First-principles data

formula, case, method, remark, result
amorphous ternary oxide containing indium and gallium in a mole ratio of 1 to 2, "O atom (bonded to 1 In and 2 Ga; 3.97 Å from the defect) at an O vacancy with one H 2.3 Å away (charge -1; as H on metal; the missing O was bonded to 1 In and 3 Ga; the metals nearest to the vacant site are Ga at 1.6 Å, Ga at 1.7 Å, Ga at 2.3 Å, In at 2.7 Å and Ga at 3.3 Å)", HSE06 on r2SCAN geometries, "such values missed their lab check; a learned potential made the glass; metals trap two of the electrons, and in HSE06 such forms are almost never as stable as charge +1", ¹⁷O NMR quadrupolar coupling parameter C_Q -5.60 MHz
a-InGaZnO₄, "O atom (bonded to 1 In, 1 Ga and 1 Zn; 3.58 Å from the defect) at an O vacancy (charge +2; the missing O was bonded to 1 In, 1 Ga and 2 Zn; nearest metals Zn at 1.9 Å, Ga at 2.0 Å, Zn at 2.4 Å, In at 2.5 Å and Ga at 3.2 Å)", r2SCAN, such values missed their lab check; a learned potential made the glass, ¹⁷O NMR quadrupolar coupling parameter C_Q 5.18 MHz; EFG asymmetry parameter η 0.56
amorphous ternary oxide containing gallium and zinc in a mole ratio of 2 to 1, "O atom (bonded to 2 Ga and 1 Zn at 1.86 to 1.94 Å), quenched structure 5, no defects", r2SCAN with semicore states, such values missed their lab check; a learned potential made the glass, ¹⁷O NMR quadrupolar coupling parameter C_Q 5.98 MHz
"amorphous multicomponent oxide with In, Ga and Zn cations in a mole ratio of 1:4:1", "O atom (bonded to 2 In and 2 Ga; 3.12 Å from the defect) at an O vacancy holding one H (charge -1; as H on metal; the missing O was bonded to 1 In, 1 Ga and 2 Zn; nearest metals Zn at 1.9 Å, Zn at 2.0 Å, Ga at 2.2 Å, In at 2.2 Å and Ga at 3.4 Å)", r2SCAN, "such values missed their lab check; a learned potential made the glass; metals trap two of the electrons, and in HSE06 such forms are almost never as stable as charge +1; includes a lasting rearrangement of the glass", ¹⁷O NMR quadrupolar coupling parameter C_Q 2.58 MHz; EFG asymmetry parameter η 0.82
"amorphous multicomponent oxide with In, Ga and Zn cations in a mole ratio of 3:2:1", "O atom (bonded to 2 In, 1 Ga and 1 Zn; 3.97 Å from the defect) at interstitial H (charge -1; as a hydroxyl; nearest metals Ga at 2.5 Å, Ga at 2.6 Å, Ga at 2.6 Å, In at 2.8 Å and In at 2.8 Å)", LAK on r2SCAN geometries, "such values missed their lab check; a learned potential made the glass; it may ionize in a larger cell; metals trap two of the electrons, and in HSE06 such forms are almost never as stable as charge +1; includes a lasting rearrangement of the glass; the sign means little, as η is near 1", ¹⁷O NMR quadrupolar coupling parameter C_Q 2.45 MHz
amorphous ternary oxide containing gallium and zinc in a mole ratio of 1 to 1, "O atom (bonded to 1 Ga and 2 Zn at 1.81 to 1.95 Å), quenched structure 3, no defects", r2SCAN with semicore states, such values missed their lab check; a learned potential made the glass, ¹⁷O NMR quadrupolar coupling parameter C_Q 4.84 MHz
amorphous ternary oxide containing indium and gallium in a mole ratio of 1 to 1, "O atom (bonded to 3 In and 1 Ga; to 3 In without the defect; 2.69 Å from the defect) at an O vacancy holding one H (charge -1; as H on metal; the missing O was bonded to 3 In and 1 Ga; nearest metals Ga at 1.9 Å, In at 2.4 Å, In at 2.6 Å, In at 2.7 Å and In at 3.1 Å)", HSE06 on r2SCAN geometries, "such values missed their lab check; a learned potential made the glass; it may ionize in a larger cell; metals trap two of the electrons, and in HSE06 such forms are almost never as stable as charge +1; includes a lasting rearrangement of the glass", ¹⁷O NMR quadrupolar coupling parameter C_Q -1.72 MHz
amorphous In-Ga oxide (In:Ga = 3:1), "O atom (bonded to 3 In and 1 Ga at 1.94 to 2.29 Å), defect-free, quenched sample 6", LAK on r2SCAN geometries, such values missed their lab check; a learned potential made the glass, ¹⁷O NMR quadrupolar coupling parameter C_Q -1.50 MHz
"amorphous multicomponent oxide with In, Ga and Zn cations in a mole ratio of 5:1:6", "O atom (bonded to 3 In and 1 Zn; 2.71 Å from the defect) at an O vacancy (charge +2; the missing O was bonded to 2 In and 2 Zn; nearest metals In at 2.2 Å, Zn at 2.5 Å, Zn at 2.5 Å, Zn at 2.9 Å and Zn at 3.2 Å)", r2SCAN, such values missed their lab check; a learned potential made the glass; includes a lasting rearrangement of the glass, ¹⁷O NMR quadrupolar coupling parameter C_Q 2.38 MHz; EFG asymmetry parameter η 0.76
"amorphous multicomponent oxide with In, Ga and Zn cations in a mole ratio of 4:1:1", "O atom (bonded to 1 In and 3 Ga; 3.91 Å from the defect) at interstitial H (charge -1; as H on metal; nearest metals In at 1.9 Å, In at 2.0 Å, In at 2.7 Å, In at 2.9 Å and In at 3.5 Å)", r2SCAN, such values missed their lab check; a learned potential made the glass; usually not the lowest form at this charge, ¹⁷O NMR quadrupolar coupling parameter C_Q -3.41 MHz; EFG asymmetry parameter η 0.85
amorphous ternary oxide containing indium and gallium in a mole ratio of 2 to 1, "O atom (neighbours Ga at 1.99 Å (which has 6 O), In at 2.22 Å (4 O), In at 2.23 Å (6 O), In at 2.36 Å (4 O); 2.64 Å from the defect) at interstitial H (charge -1; as H on metal; nearest metals In at 1.8 Å, In at 2.0 Å, Ga at 2.4 Å, Ga at 3.3 Å and Ga at 3.6 Å)", HSE06 on r2SCAN geometries, "such values missed their lab check; a learned potential made the glass; usually not the lowest form at this charge; the sign means little, as η is near 1", ¹⁷O NMR quadrupolar coupling parameter C_Q -2.86 MHz; EFG asymmetry parameter η 0.98
amorphous ternary oxide containing indium and gallium in a mole ratio of 1 to 5, "O atom (bonded to 3 Ga; 2.64 Å from the defect) at interstitial H (charge +1; as a hydroxyl; nearest metals Ga at 2.4 Å, Ga at 2.5 Å, Ga at 2.7 Å, Ga at 2.7 Å and In at 3.5 Å)", HSE06 on r2SCAN geometries, such values missed their lab check; a learned potential made the glass; includes a lasting rearrangement of the glass, ¹⁷O NMR quadrupolar coupling parameter C_Q 5.40 MHz
amorphous ternary oxide containing indium and zinc in a mole ratio of 1 to 2, "O atom (bonded to 1 In and 2 Zn; 3.87 Å from the defect) at interstitial H (charge +1; as a hydroxyl; nearest metals Zn at 2.4 Å, Zn at 2.5 Å, In at 2.7 Å, In at 2.7 Å and Zn at 3.0 Å)", HSE06 on r2SCAN geometries, such values missed their lab check; a learned potential made the glass, ¹⁷O NMR quadrupolar coupling parameter C_Q 4.26 MHz
amorphous ternary oxide containing indium and zinc in a mole ratio of 2 to 1, "O atom (bonded to 2 In and 2 Zn; 3.94 Å from the defect) at interstitial H (charge +1; as a hydroxyl; nearest metals In at 2.5 Å, In at 2.6 Å, Zn at 2.7 Å, In at 2.8 Å and Zn at 2.9 Å)", LAK on r2SCAN geometries, "such values missed their lab check; a learned potential made the glass; the sign means little, as η is near 1", ¹⁷O NMR quadrupolar coupling parameter C_Q -1.99 MHz
"amorphous multicomponent oxide with In, Ga and Zn cations in a mole ratio of 2:1:3", "O atom (bonded to 2 In and 2 Zn; 4.00 Å from the defect) at an O vacancy holding one H (charge -1; as H on metal; the missing O was bonded to 2 In, 1 Ga and 1 Zn; nearest metals In at 1.8 Å, In at 2.2 Å, Ga at 2.4 Å, Zn at 2.8 Å and Zn at 3.4 Å)", r2SCAN, "such values missed their lab check; a learned potential made the glass; it may ionize in a larger cell; metals trap two of the electrons, and in HSE06 such forms are almost never as stable as charge +1; includes a lasting rearrangement of the glass", ¹⁷O NMR quadrupolar coupling parameter C_Q 3.75 MHz; EFG asymmetry parameter η 0.46
"amorphous multicomponent oxide with In, Ga and Zn cations in a mole ratio of 2:3:1", "O atom (bonded to 1 In and 2 Ga; 3.86 Å from the defect) at interstitial H (charge +1; as a hydroxyl; nearest metals Zn at 2.3 Å, Zn at 2.4 Å, Ga at 2.4 Å, Ga at 2.5 Å and In at 3.0 Å)", LAK on r2SCAN geometries, such values missed their lab check; a learned potential made the glass, ¹⁷O NMR quadrupolar coupling parameter C_Q 3.66 MHz
amorphous ternary oxide containing gallium and zinc in a mole ratio of 1 to 2, "O atom (bonded to 1 Ga and 3 Zn at 1.88 to 2.10 Å), quenched structure 7, no defects", LAK on r2SCAN geometries, such values missed their lab check; a learned potential made the glass, ¹⁷O NMR quadrupolar coupling parameter C_Q -2.25 MHz
amorphous Ga-Zn oxide (Ga:Zn = 5:1), "O atom (bonded to 3 Ga; 2.00 Å from the defect) at an O vacancy (charge +2; the missing O was bonded to 3 Ga; nearest metals Ga at 2.2 Å, Ga at 2.4 Å, Ga at 2.5 Å, Ga at 2.5 Å and Ga at 2.8 Å)", LAK on r2SCAN geometries, such values missed their lab check; a learned potential made the glass; includes a lasting rearrangement of the glass, ¹⁷O NMR quadrupolar coupling parameter C_Q 5.13 MHz
amorphous ternary oxide containing indium and zinc in a mole ratio of 1 to 3, "O atom (bonded to 1 In and 3 Zn; 3.12 Å from the defect) at interstitial H (charge +1; as a hydroxyl; nearest metals Zn at 2.2 Å, Zn at 2.5 Å, In at 2.7 Å, In at 2.8 Å and Zn at 2.8 Å)", HSE06 on r2SCAN geometries, such values missed their lab check; a learned potential made the glass, ¹⁷O NMR quadrupolar coupling parameter C_Q 3.94 MHz
amorphous ternary oxide containing indium and zinc in a mole ratio of 5 to 1, "O atom (bonded to 4 In; 3.88 Å from the defect) at an O vacancy holding two H (charge 0; as two H on metals; the missing O was bonded to 3 In; nearest metals In at 1.8 Å, In at 2.2 Å, In at 2.3 Å, In at 3.1 Å and In at 3.3 Å)", HSE06 on r2SCAN geometries, such values missed their lab check; a learned potential made the glass; includes a lasting rearrangement of the glass, ¹⁷O NMR quadrupolar coupling parameter C_Q 2.64 MHz